Simulation summary

With r²SCAN, we obtain for MgRu₂Sn₂ (P4/mbm) an average atomic basin volume of magnesium from Bader analysis of 6.9 Å^3, an average atomic basin volume of ruthenium from Bader analysis of 21.4 Å^3 and an average atomic basin volume of tin from Bader analysis of 19.7 Å^3.

With r²SCAN, we obtain for Cu₂AgAu₂ (P4/mbm) a Cu 3d partial density of states at the Fermi level per eV per Cu atom of 0.10, an Ag 4d partial density of states at the Fermi level per eV per Ag atom of 0.038 and an Au 5d partial density of states at the Fermi level per eV per Au atom of 0.093.

Calculations on YbRhIn₄ (Pmma) with r²SCAN yield an avg. Bader charge (Yb) of 1.34 e, an avg. Bader charge (Rh) of -1.09 e and an avg. Bader charge (In) of -0.06 e.

Calculations on Hf₆SiBi₂ (P6̄2m) with r²SCAN yield a minimum Hf–Si interatomic distance of 2.65 Å and a minimum Hf–Bi interatomic distance of 2.96 Å.